Relaxed structures from a DFT study of the reaction O-H* + Si(NCO)4 → O-Si(NCO)3* + HNCO (first ligand exchange) on hydroxylated α-Al2O3(0001), with 15.3 bridging OH per nm²

They can include metastable forms, forms that only their symmetry keeps from distorting, and reference structures, such as a clean host or a free molecule. Many lattices were held, and may come from another functional. Learned potentials proposed many of the starting structures, and made any amorphous part.

A slab (49 Al, 4 C, 21 H, 4 N, 88 O and 1 Si atoms), relaxed in r2SCAN+rVV10 with the first 35 atoms held:
167
Lattice="12.5758 0 0 -6.2879 10.891 0 0 0 27.5" pbc="T T F"
Al 0.001 0 6
Al 8.085 1.556 6
Al 3.594 3.112 6
Al -0.897 4.668 6
Al 7.187 6.224 6
Al 2.696 7.78 6
Al -1.796 9.335 6
O 11.002 0.59 6.137
O 1.299 1.069 6.137
O 3.871 1.453 6.137
O 6.511 2.146 6.137
O 9.383 2.625 6.137
O -0.621 3.009 6.137
O 2.019 3.702 6.137
O 4.892 4.181 6.137
O 7.464 4.565 6.137
O -2.472 5.258 6.137
O 0.401 5.737 6.137
O 2.972 6.121 6.137
O 5.612 6.814 6.137
O -4.091 7.293 6.137
O -1.519 7.677 6.137
O 1.121 8.369 6.137
O 3.994 8.848 6.137
O 6.565 9.233 6.137
O -3.37 9.925 6.137
O -0.498 10.404 6.137
O 2.074 10.788 6.137
Al 5.39 1.038 7.002
Al 0.899 2.594 7.002
Al 8.984 4.149 7.002
Al 4.492 5.705 7.002
Al 0.001 7.261 7.002
Al -4.49 8.817 7.002
Al 3.594 10.373 7.002
Al 2.697 0.52 7.282
Al 10.779 2.075 7.281
Al 6.289 3.628 7.28
Al 1.797 5.182 7.279
Al -2.694 6.742 7.277
Al 5.392 8.301 7.276
Al 0.897 9.857 7.279
O 4.279 0.068 8.278
O 6.79 0.557 8.275
O 9.597 0.928 8.279
O -0.218 1.625 8.274
O 2.294 2.123 8.287
O 5.108 2.492 8.281
O 7.869 3.179 8.28
O 10.378 3.67 8.274
O 0.618 4.044 8.284
O 3.377 4.731 8.284
O 5.884 5.226 8.281
O 8.697 5.6 8.273
O -1.115 6.289 8.275
O 1.399 6.776 8.275
O 4.203 7.151 8.279
O 6.97 7.846 8.275
O -3.09 8.34 8.274
O -0.28 8.709 8.275
O 2.484 9.399 8.281
O 4.991 9.89 8.282
O -4.771 10.269 8.269
Al 0.008 0.011 9.146
Al -0.903 4.664 9.15
Al 7.189 6.224 9.141
Al 2.689 7.774 9.127
Al 8.084 1.551 9.157
Al 3.598 3.106 9.169
Al -1.788 9.338 9.154
Al 5.388 1.037 9.616
Al 0.897 2.601 9.622
Al 8.974 4.146 9.609
Al 4.483 5.694 9.599
Al -0.012 7.26 9.602
Al -4.472 8.823 9.596
Al 3.591 10.371 9.612
O 1.313 8.253 10.443
O 6.584 9.472 10.434
O 8.365 0.11 10.468
O 11.185 0.469 10.466
O 1.105 0.961 10.451
O 3.865 1.68 10.456
O 6.701 2.033 10.455
O 9.193 2.515 10.463
O -0.634 3.231 10.457
O 2.211 3.618 10.504
O 4.677 4.083 10.487
O 7.449 4.798 10.455
O -2.299 5.147 10.458
O 0.196 5.631 10.45
O 2.97 6.306 10.488
O 5.782 6.72 10.456
O 8.301 7.186 10.45
O -1.519 7.903 10.457
O 3.82 8.708 10.474
O -3.178 9.814 10.456
O -0.673 10.294 10.464
Al 5.454 8.342 11.318
Al 2.694 0.509 11.393
Al 10.773 2.069 11.397
Al 6.278 3.632 11.38
Al 1.737 5.172 11.398
Al -2.688 6.748 11.391
Al 0.912 9.847 11.405
Al 12.553 0.029 11.724
Al 8.059 1.585 11.731
Al -0.951 4.682 11.718
Al 7.197 6.248 11.703
Al 2.656 7.764 11.663
Al -1.807 9.358 11.723
Al 3.568 3.118 11.764
O 2.393 1.968 12.529
O 5.141 2.644 12.534
O 5.96 5.189 12.516
H 4.663 6.263 12.472
O 6.954 0.428 12.602
O 9.599 1.099 12.568
O -0.435 1.537 12.62
H 0.325 2.147 12.647
O 7.635 3.12 12.607
O 10.509 3.552 12.601
O 0.586 4.224 12.553
O 8.706 5.767 12.56
O -1.333 6.21 12.613
O 1.56 6.64 12.558
H -0.583 6.829 12.644
O 4.256 7.185 12.603
O 6.765 7.772 12.58
O -2.948 8.227 12.587
H 7.511 8.397 12.644
O -0.264 8.871 12.566
O 2.315 9.251 12.622
O 5.124 9.737 12.564
O -4.783 10.412 12.559
O -2.227 10.868 12.615
H 4.796 0.612 12.666
H 8.385 3.737 12.665
H 3.056 9.882 12.656
O 3.189 4.513 12.926
H 5.471 9.448 13.413
H 7.254 0.212 13.489
H 9.774 1.322 13.483
H 2.617 1.857 13.466
H 5.366 2.817 13.452
H -1.714 3.296 13.458
H 0.725 4.471 13.476
H 6.009 4.968 13.458
H 8.869 5.966 13.483
H 1.801 6.506 13.484
H -2.617 7.971 13.452
H -0.117 9.115 13.482
H -4.593 10.663 13.465
H 4.064 7.182 13.589
Si 3.268 4.493 14.56
N 3.229 6.384 14.856
N 3.357 2.686 14.961
N 4.99 4.597 15.08
N 1.612 4.499 15.238
C 4.135 1.905 15.448
C 2.752 7.056 15.745
C 0.876 3.713 15.786
O 4.866 1.105 15.899
C 5.664 4.901 16.033
O 0.099 3.01 16.302
O 2.303 7.746 16.574
O 6.372 5.185 16.919

A slab (49 Al, 4 C, 21 H, 4 N, 88 O and 1 Si atoms), relaxed in r2SCAN+rVV10 with the first 35 atoms held:
167
Lattice="12.5758 0 0 -6.2879 10.891 0 0 0 27.5" pbc="T T F"
Al 0.001 0 6
Al 8.085 1.556 6
Al 3.594 3.112 6
Al -0.897 4.668 6
Al 7.187 6.224 6
Al 2.696 7.78 6
Al -1.796 9.335 6
O 11.002 0.59 6.137
O 1.299 1.069 6.137
O 3.871 1.453 6.137
O 6.511 2.146 6.137
O 9.383 2.625 6.137
O -0.621 3.009 6.137
O 2.019 3.702 6.137
O 4.892 4.181 6.137
O 7.464 4.565 6.137
O -2.472 5.258 6.137
O 0.401 5.737 6.137
O 2.972 6.121 6.137
O 5.612 6.814 6.137
O -4.091 7.293 6.137
O -1.519 7.677 6.137
O 1.121 8.369 6.137
O 3.994 8.848 6.137
O 6.565 9.233 6.137
O -3.37 9.925 6.137
O -0.498 10.404 6.137
O 2.074 10.788 6.137
Al 5.39 1.038 7.002
Al 0.899 2.594 7.002
Al 8.984 4.149 7.002
Al 4.492 5.705 7.002
Al 0.001 7.261 7.002
Al -4.49 8.817 7.002
Al 3.594 10.373 7.002
Al 2.694 0.517 7.282
Al 10.78 2.072 7.28
Al 6.292 3.63 7.279
Al 1.797 5.188 7.277
Al -2.696 6.743 7.276
Al 5.391 8.299 7.281
Al 0.899 9.856 7.277
O 4.276 0.07 8.279
O 6.789 0.556 8.272
O 9.601 0.928 8.276
O -0.212 1.624 8.28
O 2.295 2.127 8.291
O 5.112 2.493 8.284
O 7.873 3.174 8.277
O 10.38 3.668 8.272
O 0.623 4.046 8.289
O 3.381 4.728 8.284
O 5.887 5.22 8.284
O 8.699 5.597 8.274
O -1.122 6.293 8.267
O 1.397 6.782 8.272
O 4.207 7.15 8.277
O 6.971 7.845 8.277
O -3.096 8.34 8.275
O -0.288 8.713 8.277
O 2.479 9.4 8.275
O 4.993 9.892 8.277
O -4.774 10.27 8.277
Al -0.913 4.669 9.14
Al 2.694 7.782 9.143
Al 0.003 -0.001 9.156
Al 8.092 1.546 9.152
Al 3.605 3.11 9.151
Al 7.192 6.223 9.151
Al -1.806 9.339 9.155
Al 5.397 1.028 9.609
Al 0.898 2.593 9.617
Al 8.979 4.14 9.609
Al 4.5 5.706 9.607
Al -0.022 7.289 9.589
Al -4.494 8.815 9.612
Al 3.598 10.366 9.612
O 3.863 1.676 10.447
O 6.714 2.024 10.444
O 0.166 5.65 10.416
O 8.365 0.108 10.46
O 11.194 0.474 10.461
O 1.119 0.967 10.465
O 9.207 2.509 10.461
O -0.62 3.239 10.458
O 2.232 3.628 10.521
O 4.689 4.088 10.516
O 7.461 4.783 10.455
O -2.298 5.137 10.464
O 2.969 6.31 10.452
O 5.804 6.697 10.459
O 8.3 7.179 10.458
O -1.531 7.901 10.457
O 1.311 8.241 10.456
O 3.812 8.724 10.452
O 6.568 9.457 10.462
O -3.186 9.813 10.462
O -0.679 10.29 10.463
Al 1.693 5.235 11.259
Al 2.696 0.506 11.403
Al 10.788 2.065 11.394
Al 6.323 3.61 11.372
Al -2.698 6.735 11.395
Al 5.403 8.296 11.401
Al 0.91 9.835 11.398
Al 12.559 0.014 11.729
Al 8.078 1.557 11.724
Al 3.615 3.072 11.726
Al -0.936 4.676 11.719
Al 7.166 6.241 11.717
Al 2.7 7.781 11.712
Al -1.813 9.345 11.724
O 5.182 2.593 12.491
O 0.661 4.245 12.51
O 1.615 6.59 12.546
O 4.241 7.309 12.53
O 6.947 0.427 12.599
H 4.832 0.586 12.639
O 9.618 1.091 12.561
O -0.415 1.544 12.612
O 2.452 2.008 12.592
H 0.346 2.15 12.641
O 7.677 3.091 12.608
O -2.035 3.546 12.612
H 8.438 3.697 12.65
O 6.027 5.097 12.593
O 8.699 5.759 12.564
O -1.321 6.201 12.609
H -0.589 6.84 12.646
O 6.77 7.758 12.616
O -2.952 8.218 12.593
O -0.271 8.855 12.562
O 2.274 9.286 12.619
O 5.137 9.776 12.596
O -4.764 10.441 12.572
O -2.215 10.868 12.614
H 7.528 8.366 12.662
H 3.029 9.899 12.669
H 4.3 5.091 12.849
O 3.492 4.532 13.08
H 5.365 2.69 13.427
H 0.789 4.517 13.427
H 6.377 4.795 13.439
H 1.931 6.414 13.447
H 7.276 0.176 13.468
H 9.796 1.292 13.481
H 2.782 1.811 13.482
H -1.681 3.269 13.463
H 8.849 5.993 13.482
H 4.335 7.437 13.477
H -2.637 7.974 13.468
H -0.107 9.088 13.479
H 5.466 9.5 13.456
H -4.601 10.678 13.486
Si 3.389 4.458 14.798
N 3.723 2.675 15.015
N 3.01 6.242 15
N 1.695 4.142 15.207
N 5.016 4.77 15.423
C 4.469 1.921 15.586
C 0.967 3.249 15.561
C 5.766 5.643 15.778
C 2.491 6.994 15.787
O 0.187 2.444 15.892
O 5.17 1.134 16.098
O 6.562 6.432 16.115
O 1.998 7.78 16.502

A slab (49 Al, 4 C, 21 H, 4 N, 88 O and 1 Si atoms), relaxed in r2SCAN+rVV10 with the first 35 atoms held:
167
Lattice="12.5758 0 0 -6.2879 10.891 0 0 0 27.5" pbc="T T F"
Al 0.001 0 6
Al 8.085 1.556 6
Al 3.594 3.112 6
Al -0.897 4.668 6
Al 7.187 6.224 6
Al 2.696 7.78 6
Al -1.796 9.335 6
O 11.002 0.59 6.137
O 1.299 1.069 6.137
O 3.871 1.453 6.137
O 6.511 2.146 6.137
O 9.383 2.625 6.137
O -0.621 3.009 6.137
O 2.019 3.702 6.137
O 4.892 4.181 6.137
O 7.464 4.565 6.137
O -2.472 5.258 6.137
O 0.401 5.737 6.137
O 2.972 6.121 6.137
O 5.612 6.814 6.137
O -4.091 7.293 6.137
O -1.519 7.677 6.137
O 1.121 8.369 6.137
O 3.994 8.848 6.137
O 6.565 9.233 6.137
O -3.37 9.925 6.137
O -0.498 10.404 6.137
O 2.074 10.788 6.137
Al 5.39 1.038 7.002
Al 0.899 2.594 7.002
Al 8.984 4.149 7.002
Al 4.492 5.705 7.002
Al 0.001 7.261 7.002
Al -4.49 8.817 7.002
Al 3.594 10.373 7.002
Al 2.694 0.517 7.282
Al 10.78 2.072 7.28
Al 6.292 3.63 7.279
Al 1.798 5.187 7.277
Al -2.696 6.743 7.276
Al 5.391 8.299 7.281
Al 0.899 9.856 7.277
O 4.276 0.07 8.279
O 6.788 0.556 8.273
O 9.601 0.928 8.276
O -0.212 1.624 8.28
O 2.296 2.126 8.291
O 5.112 2.493 8.284
O 7.873 3.174 8.277
O 10.38 3.668 8.272
O 0.623 4.046 8.289
O 3.381 4.728 8.284
O 5.887 5.22 8.284
O 8.699 5.597 8.274
O -1.122 6.293 8.267
O 1.398 6.782 8.272
O 4.207 7.15 8.277
O 6.971 7.845 8.277
O -3.095 8.34 8.274
O -0.288 8.713 8.276
O 2.479 9.4 8.275
O 4.993 9.892 8.276
O -4.774 10.269 8.276
Al -0.912 4.669 9.14
Al 2.695 7.782 9.143
Al 0.003 -0.001 9.156
Al 8.092 1.546 9.152
Al 3.605 3.11 9.151
Al 7.192 6.223 9.151
Al -1.805 9.339 9.155
Al 5.397 1.028 9.609
Al 0.898 2.593 9.617
Al 8.979 4.14 9.609
Al 4.5 5.706 9.607
Al -0.021 7.289 9.588
Al -4.494 8.815 9.612
Al 3.598 10.366 9.612
O 3.863 1.676 10.447
O 6.714 2.025 10.444
O 0.166 5.65 10.416
O 8.365 0.108 10.46
O 11.194 0.474 10.461
O 1.119 0.967 10.464
O 9.206 2.509 10.461
O -0.62 3.239 10.458
O 2.232 3.628 10.52
O 4.689 4.088 10.516
O 7.461 4.783 10.456
O -2.298 5.137 10.464
O 2.969 6.31 10.452
O 5.804 6.698 10.459
O 8.3 7.18 10.458
O -1.53 7.901 10.456
O 1.311 8.241 10.456
O 3.812 8.724 10.452
O 6.567 9.457 10.461
O -3.186 9.813 10.461
O -0.679 10.29 10.463
Al 1.694 5.234 11.26
Al 2.695 0.505 11.403
Al 10.788 2.064 11.394
Al 6.323 3.61 11.373
Al -2.698 6.736 11.394
Al 5.403 8.296 11.401
Al 0.91 9.835 11.398
Al 12.558 0.014 11.729
Al 8.077 1.557 11.724
Al 3.614 3.071 11.725
Al -0.936 4.675 11.719
Al 7.167 6.241 11.717
Al 2.7 7.78 11.712
Al -1.813 9.346 11.723
O 5.181 2.594 12.493
O 0.661 4.245 12.51
O 1.616 6.59 12.547
O 4.242 7.308 12.528
O 6.947 0.427 12.598
H 4.831 0.587 12.64
O 9.618 1.091 12.561
O -0.415 1.543 12.611
O 2.449 2.007 12.589
H 0.346 2.15 12.64
O 7.676 3.091 12.609
O -2.036 3.546 12.612
O 6.027 5.098 12.592
O 8.699 5.759 12.565
O -1.32 6.201 12.609
H -0.587 6.838 12.646
O 6.77 7.758 12.616
O -2.949 8.218 12.593
O -0.27 8.855 12.563
O 2.274 9.285 12.619
O 5.137 9.776 12.596
O -4.765 10.44 12.571
O -2.215 10.868 12.613
H 8.436 3.698 12.652
H 7.528 8.367 12.663
H 3.029 9.898 12.671
H 4.294 5.093 12.845
O 3.489 4.53 13.077
H 5.364 2.695 13.428
H 0.788 4.517 13.427
H 6.375 4.797 13.439
H 1.932 6.413 13.447
H 7.271 0.18 13.469
H 9.796 1.29 13.481
H 2.774 1.814 13.481
H -1.683 3.269 13.462
H 8.85 5.995 13.482
H 4.339 7.431 13.475
H -2.62 7.97 13.462
H -0.105 9.09 13.478
H 5.466 9.502 13.457
H -4.602 10.677 13.485
Si 3.39 4.457 14.797
N 3.703 2.669 15.011
N 3.032 6.245 14.997
N 1.692 4.161 15.209
N 5.023 4.747 15.419
C 4.439 1.901 15.575
C 0.976 3.254 15.559
C 5.76 5.63 15.775
C 2.53 7.021 15.77
O 0.209 2.435 15.885
O 5.127 1.098 16.081
O 6.544 6.43 16.114
O 2.054 7.829 16.472

A slab (49 Al, 4 C, 21 H, 4 N, 88 O and 1 Si atoms), relaxed in r2SCAN+rVV10 with the first 35 atoms held:
167
Lattice="12.5758 0 0 -6.2879 10.891 0 0 0 27.5" pbc="T T F"
Al 0.001 0 6
Al 8.085 1.556 6
Al 3.594 3.112 6
Al -0.897 4.668 6
Al 7.187 6.224 6
Al 2.696 7.78 6
Al -1.796 9.335 6
O 11.002 0.59 6.137
O 1.299 1.069 6.137
O 3.871 1.453 6.137
O 6.511 2.146 6.137
O 9.383 2.625 6.137
O -0.621 3.009 6.137
O 2.019 3.702 6.137
O 4.892 4.181 6.137
O 7.464 4.565 6.137
O -2.472 5.258 6.137
O 0.401 5.737 6.137
O 2.972 6.121 6.137
O 5.612 6.814 6.137
O -4.091 7.293 6.137
O -1.519 7.677 6.137
O 1.121 8.369 6.137
O 3.994 8.848 6.137
O 6.565 9.233 6.137
O -3.37 9.925 6.137
O -0.498 10.404 6.137
O 2.074 10.788 6.137
Al 5.39 1.038 7.002
Al 0.899 2.594 7.002
Al 8.984 4.149 7.002
Al 4.492 5.705 7.002
Al 0.001 7.261 7.002
Al -4.49 8.817 7.002
Al 3.594 10.373 7.002
Al 2.695 0.519 7.282
Al 10.78 2.073 7.279
Al 6.291 3.63 7.28
Al 1.798 5.187 7.278
Al -2.696 6.743 7.276
Al 5.391 8.299 7.28
Al 0.9 9.856 7.277
O 4.277 0.07 8.28
O 6.788 0.556 8.275
O 9.601 0.928 8.278
O -0.213 1.623 8.279
O 2.295 2.126 8.292
O 5.112 2.494 8.286
O 7.871 3.175 8.279
O 10.378 3.668 8.273
O 0.621 4.046 8.29
O 3.381 4.727 8.285
O 5.887 5.22 8.284
O 8.698 5.597 8.277
O -1.122 6.292 8.27
O 1.397 6.782 8.274
O 4.208 7.151 8.277
O 6.972 7.845 8.278
O -3.094 8.339 8.275
O -0.286 8.713 8.277
O 2.479 9.4 8.276
O 4.992 9.892 8.277
O -4.773 10.269 8.277
Al -0.914 4.667 9.144
Al 2.695 7.78 9.143
Al 0.003 0 9.153
Al 8.09 1.548 9.153
Al 3.605 3.11 9.162
Al 7.191 6.221 9.152
Al -1.802 9.339 9.152
Al 5.396 1.033 9.611
Al 0.897 2.596 9.616
Al 8.975 4.14 9.611
Al 4.5 5.705 9.61
Al -0.019 7.284 9.59
Al -4.493 8.813 9.608
Al 3.597 10.366 9.61
O 3.866 1.679 10.45
O 0.167 5.646 10.422
O 8.367 0.109 10.462
O 11.192 0.472 10.464
O 1.116 0.966 10.464
O 6.71 2.025 10.453
O 9.203 2.51 10.464
O -0.629 3.233 10.451
O 2.236 3.623 10.517
O 4.686 4.095 10.521
O 7.459 4.78 10.462
O -2.298 5.136 10.466
O 2.967 6.311 10.451
O 5.809 6.699 10.454
O 8.301 7.181 10.461
O -1.526 7.902 10.458
O 1.311 8.241 10.458
O 3.811 8.725 10.451
O 6.568 9.456 10.458
O -3.182 9.81 10.459
O -0.678 10.293 10.465
Al 1.7 5.23 11.268
Al 2.701 0.504 11.38
Al 10.785 2.064 11.39
Al 6.309 3.61 11.391
Al -2.696 6.737 11.388
Al 5.406 8.294 11.389
Al 0.912 9.836 11.393
Al 12.558 0.011 11.725
Al 8.073 1.56 11.724
Al -0.936 4.676 11.727
Al 7.167 6.234 11.72
Al 2.701 7.781 11.712
Al -1.809 9.349 11.721
Al 3.607 3.099 11.753
O 5.162 2.584 12.51
O 0.659 4.239 12.473
O 1.61 6.599 12.548
O 4.249 7.307 12.508
O 6.957 0.419 12.607
H 4.818 0.606 12.64
O 9.617 1.094 12.567
O -0.409 1.543 12.617
O 2.448 1.987 12.581
H 0.358 2.141 12.603
O 7.672 3.087 12.621
O -2.034 3.543 12.616
O 6.034 5.1 12.6
O 8.707 5.76 12.563
O -1.323 6.204 12.613
H -0.576 6.827 12.645
O 6.773 7.757 12.619
O -2.942 8.22 12.601
H 7.533 8.364 12.647
O -0.268 8.857 12.564
O 2.279 9.286 12.623
O 5.139 9.775 12.594
O -4.761 10.429 12.555
O -2.216 10.871 12.615
H 8.427 3.7 12.654
H 3.037 9.896 12.666
H 4.173 5.102 12.906
O 3.413 4.507 13.133
H 2.756 1.712 13.448
H 5.298 2.84 13.433
H 0.924 4.186 13.399
H 1.932 6.368 13.427
H -2.567 7.944 13.443
H 5.473 9.49 13.449
H 7.335 0.154 13.45
H 9.773 1.324 13.484
H -1.672 3.261 13.461
H 6.36 4.81 13.458
H 8.869 6.001 13.476
H 4.392 7.372 13.452
H -0.101 9.119 13.472
H -4.583 10.623 13.476
N 1.873 3.558 14.88
N 4.942 3.743 15.017
Si 3.344 4.478 15.03
N 3.194 6.221 14.972
C 1.15 2.914 15.605
C 2.93 7.117 15.742
C 5.678 3.276 15.861
O 0.4 2.265 16.215
O 2.68 8.037 16.409
O 6.443 2.807 16.6
N 3.253 4.41 16.834
C 3.633 4.798 17.904
O 3.966 5.145 18.976

A slab (49 Al, 4 C, 21 H, 4 N, 88 O and 1 Si atoms), relaxed in r2SCAN+rVV10 with the first 35 atoms held:
167
Lattice="12.5758 0 0 -6.2879 10.891 0 0 0 27.5" pbc="T T F"
Al 0.001 0 6
Al 8.085 1.556 6
Al 3.594 3.112 6
Al -0.897 4.668 6
Al 7.187 6.224 6
Al 2.696 7.78 6
Al -1.796 9.335 6
O 11.002 0.59 6.137
O 1.299 1.069 6.137
O 3.871 1.453 6.137
O 6.511 2.146 6.137
O 9.383 2.625 6.137
O -0.621 3.009 6.137
O 2.019 3.702 6.137
O 4.892 4.181 6.137
O 7.464 4.565 6.137
O -2.472 5.258 6.137
O 0.401 5.737 6.137
O 2.972 6.121 6.137
O 5.612 6.814 6.137
O -4.091 7.293 6.137
O -1.519 7.677 6.137
O 1.121 8.369 6.137
O 3.994 8.848 6.137
O 6.565 9.233 6.137
O -3.37 9.925 6.137
O -0.498 10.404 6.137
O 2.074 10.788 6.137
Al 5.39 1.038 7.002
Al 0.899 2.594 7.002
Al 8.984 4.149 7.002
Al 4.492 5.705 7.002
Al 0.001 7.261 7.002
Al -4.49 8.817 7.002
Al 3.594 10.373 7.002
Al 2.695 0.519 7.279
Al 10.78 2.075 7.279
Al 6.289 3.631 7.279
Al 1.797 5.187 7.279
Al -2.694 6.743 7.279
Al 5.391 8.299 7.279
Al 0.898 9.854 7.279
O 4.275 0.067 8.279
O 6.788 0.559 8.276
O 9.598 0.931 8.278
O -0.216 1.623 8.279
O 2.296 2.116 8.277
O 5.108 2.489 8.278
O 7.869 3.178 8.279
O 10.381 3.67 8.277
O 0.616 4.043 8.278
O 3.378 4.733 8.28
O 5.889 5.227 8.278
O 8.701 5.599 8.277
O -1.114 6.29 8.278
O 1.398 6.782 8.276
O 4.209 7.155 8.276
O 6.97 7.846 8.28
O -3.094 8.339 8.277
O -0.283 8.711 8.277
O 2.48 9.401 8.278
O 4.991 9.894 8.277
O -4.774 10.267 8.278
Al -0.898 4.667 9.149
Al 2.695 7.778 9.145
Al 8.086 1.554 9.15
Al 3.596 3.109 9.151
Al 7.19 6.222 9.15
Al -1.796 9.333 9.15
Al -6.287 10.89 9.151
Al 5.388 1.037 9.607
Al 0.895 2.595 9.606
Al 8.981 4.149 9.607
Al 4.491 5.706 9.605
Al -0.005 7.263 9.607
Al -4.494 8.817 9.608
Al 3.591 10.373 9.608
O 8.359 0.118 10.461
O 11.187 0.477 10.465
O 1.111 0.967 10.463
O 3.87 1.68 10.459
O 6.696 2.032 10.463
O 9.196 2.517 10.461
O -0.624 3.233 10.459
O 2.205 3.588 10.468
O 4.705 4.078 10.466
O 7.462 4.789 10.456
O -2.288 5.145 10.465
O 0.211 5.63 10.457
O 2.973 6.344 10.455
O 5.795 6.7 10.468
O 8.296 7.186 10.463
O -1.525 7.9 10.458
O 1.307 8.258 10.459
O 3.808 8.743 10.464
O 6.564 9.458 10.463
O -3.188 9.814 10.464
O -0.687 10.297 10.461
Al 2.695 0.519 11.379
Al 10.78 2.073 11.382
Al 6.293 3.629 11.379
Al 1.795 5.185 11.373
Al -2.695 6.74 11.389
Al 5.393 8.297 11.386
Al 0.895 9.849 11.387
Al 12.555 0.021 11.72
Al 8.064 1.57 11.718
Al 3.576 3.135 11.721
Al -0.92 4.688 11.717
Al 7.163 6.244 11.717
Al 2.674 7.799 11.707
Al -1.821 9.354 11.718
O 6.936 0.439 12.602
H 4.837 0.592 12.633
O 9.606 1.095 12.561
O -0.425 1.546 12.622
O 2.468 1.998 12.622
H 0.327 2.164 12.637
O 5.119 2.656 12.562
O 7.666 3.093 12.62
O -2.047 3.555 12.601
H 8.426 3.702 12.643
O 0.623 4.208 12.559
O 3.17 4.66 12.63
O 6.058 5.1 12.617
H 3.923 5.278 12.646
O 8.705 5.768 12.563
O -1.319 6.209 12.625
O 1.544 6.664 12.58
H -0.57 6.832 12.632
O 4.21 7.319 12.568
O 6.761 7.764 12.626
O -2.947 8.223 12.602
O -0.279 8.879 12.555
O 2.27 9.311 12.63
O 5.145 9.776 12.611
O -4.769 10.45 12.574
O -2.216 10.881 12.618
H 7.517 8.377 12.655
H 3.021 9.931 12.65
H 7.308 0.149 13.44
H 2.924 1.631 13.387
H -1.658 3.271 13.433
H 6.535 4.801 13.398
H 1.958 6.364 13.394
H -2.568 7.953 13.443
H 5.559 9.491 13.431
H 9.775 1.345 13.47
H 5.304 2.922 13.463
H 0.798 4.456 13.469
H 8.857 6.013 13.477
H 4.359 7.618 13.466
H -0.118 9.094 13.475
H -4.632 10.752 13.474
O 1.585 1.487 15.468
C 1.696 2.644 15.531
N 1.958 6.581 15.545
C 1.179 7.495 15.523
O 0.45 8.402 15.479
N 1.758 3.847 15.582
O 6.596 5.159 15.617
C 5.431 5.138 15.694
N 4.238 5.09 15.757
Si 2.619 5.166 16.186
N 2.473 5.165 17.871
C 2.601 5.736 18.922
O 2.7 6.237 19.968
